orthorhombic Cr3B4 (Immm) was studied in r²SCAN, with faces that a learned potential relaxed and DFT didn't, where its formation energy of a 5 nm nanoparticle from MLIP-relaxed slabs (no DFT relaxation) equals -0.188 eV atom⁻¹.
orthorhombic MoTi3B4 (Amm2) was studied in r²SCAN, with faces that a learned potential relaxed and DFT didn't, where its formation energy of a 5 nm nanoparticle from MLIP-relaxed slabs (no DFT relaxation) equals -0.591 eV atom⁻¹.